According to r2SCAN, Rh2Mg4Ca (space group No. 136) has a quadrupole coupling size (Mg) of 7.36 MHz, a highest NQR line (Mg) of 2.16 MHz, a field gradient Vzz (Rh) of -2.28 ×10²¹ V/m² and a field gradient's asymmetry (Rh) of 0.12. According to r2SCAN, the 119Sn Mössbauer spectrum of Sn4Pd2Sr3 (space group No. 12) has a mean isomer shift against CaSnO3 or SnO2 of 2.07 mm/s.